DFT results

Formula & Space group & Case & Theory & Result \\
\hline
HgRhTeO$_{6}$ & C2/c & - & r2SCAN & T$_{C}$ 41 K; T$_{MF}$ 63 K; Weiss constant θ 63 K; magnon bandwidth W 62 meV; spin wave stiffness D 83 meV Å²; exchange stiffness constant 0.29 pJ/m \\
ordered Au$_{3}$In$_{0.75}$Ga$_{0.25}$ & P4/mmm & - & r2SCAN & Au 5d electron count per atom (filled states) 9.7; centroid of the occupied Au 5d PDOS (E$_{F}$ = 0) -4.75 eV; In 5s electron count per atom (filled states) 1.3; centroid of the occupied In 5s PDOS (E$_{F}$ = 0) -6.29 eV; In 5p electron count per atom (filled states) 2.4; centroid of the occupied In 5p PDOS (E$_{F}$ = 0) -4.31 eV \\
LaWN$_{3}$ & R3m & - & r2SCAN & valence-band separation E$_{v1}$ − E$_{v2}$ 0.25 eV \\
RbCuF$_{5}$ & P4/mmm & - & r2SCAN & splitting between the top valence band and the next same-spin band 0.08 eV \\
LiPuI3 & P21/m & - & r2SCAN+rVV10 & convex hull distance ΔE$_{hull}$ 49 meV atom⁻¹; atomization energy per atom 3.27 eV atom⁻¹; density 5.77 g/cc; E$_{form}$ (SOC) -1.287 eV atom⁻¹ \\
ScHf$_{2}$Zn & I4/mmm & - & r2SCAN & worst-axis ρ$_{0λ}$ 41.5 ×10⁻¹⁶ Ω m²; spin polarization of the current -6 % \\
MgNb$_{4}$VO$_{12}$ & P1 & - & r2SCAN+U shifted to the HSE06 gap & calculated absorption onset energy minus bandgap 0.05 eV; E$_{onset}$ (direct absorption, α = 10/μm) 1.69 eV; direct absorption coefficient at 589 nm 9.8 per μm; ideal solar cell efficiency for a 0.5 μm thick absorber with direct absorption only 31.2 % \\
MgHfRhGa & F-43m & - & r2SCAN & DOS at E$_{F}$ with SOC 0.50 per eV per atom \\
SrNi$_{4}$Sn$_{2}$ & I4/mcm & 119Sn Mössbauer spectrum & r2SCAN & chemical isomer shift of tin relative to SnO$_{2}$ or CaSnO$_{3}$ 1.50 mm/s; quadrupole splitting (QS) at the Sn site -0.88 mm/s; Sn-site V$_{zz}$ 9.99 ×10²¹ V/m²; η$_{Q}$(Sn) 0.63 \\
Ba2PuNbO6 & C2/m & - & r2SCAN shifted to the HSE06 gap & refractive index n (λ → ∞) 2.33; electronic part of the relative permittivity (ε$_{el}$) 5.42; refractive index at 589 nm 2.69; zero-frequency electronic birefringence Δn(0) 0.158; optical anisotropy Δn (589 nm) 0.520; E$_{onset}$ (direct absorption, α = 1/μm) 1.80 eV \\
BaAgScS$_{3}$ & P2$_{1}$/m & - & r2SCAN & bulk modulus divided by modulus of rigidity 1.95; longitudinal wave velocity 4.49 km/s; shear wave velocity 2.48 km/s; mean sound velocity v$_{m}$ 2.76 km/s; θ$_{Debye}$ 288 K; minimal lattice thermal conductivity (k$_{min}$) 0.64 W/m·K \\
Ca$_{2}$La$_{3}$Sn$_{4}$ & P2$_{1}$/c & - & r2SCAN & average volume per atom 33.5 A^3/atom \\
Co$_{4}$PdAl$_{5}$ & P4/mmm & - & r2SCAN & E$_{f}$ -0.60 eV atom⁻¹ \\
CaZn$_{3}$Si$_{2}$ & C2/m & - & r2SCAN & volume-normalized absorption cross section of a small nanosphere in water (400–700 nm) 9.1 μm²/μm³; volume-normalized absorption cross section of a small nanosphere in water (700–1350 nm) 4.1 μm²/μm³ \\
Cs$_{2}$Bi$_{2}$Al$_{2}$O$_{7}$ & P-3m1 & - & r2SCAN shifted to the HSE06 gap & refractive index n (λ → ∞) 1.80; electronic part of the relative permittivity (ε$_{el}$) 3.26; refractive index at 589 nm 1.84; zero-frequency electronic birefringence Δn(0) 0.043; optical anisotropy Δn (589 nm) 0.051; reciprocal dispersive power 28 \\
ordered Y$_{2}$Ge$_{0.25}$Si$_{0.75}$Te & R-3m & - & r2SCAN+rVV10 & C11 119 GPa; C12 33.6 GPa; C13 43.2 GPa; C33 111 GPa; C44 54.6 GPa; C14 -17.4 GPa \\